| formula | space group | case | theory | result |
|---|---|---|---|---|
| YAG (yttrium aluminium garnet) | Ia-3d, no. 230 | Mo replacing Y | r2SCAN with HSE06 band edges | ZPL of the conduction-band-to-defect transition (initial charge state +2) 4.05 eV; Franck-Condon shift dFC for capture of an electron by a center of charge +2 1.14 eV; average vibrational quantum for electron capture by a centre of charge +2 69 meV; lower bound to the Huang-Rhys S factor for electron capture at a centre in charge state +2 16.5; classical activation energy for non-radiative electron capture by a centre of charge +2 1.85 eV; emission peak energy for radiative electron capture in charge state +2 2.91 eV |
| chalcopyrite BeSiAs2 | - | native Be interstitial | r2SCAN with HSE06 band edges | ZPL of the conduction-band-to-defect transition (initial charge state +2) 0.98 eV; Franck-Condon shift dFC for capture of an electron by a center of charge +2 0.43 eV; emission peak energy for radiative electron capture in charge state +2 0.55 eV; emission FWHM at 300 K for electron capture in charge state +2 0.35 eV |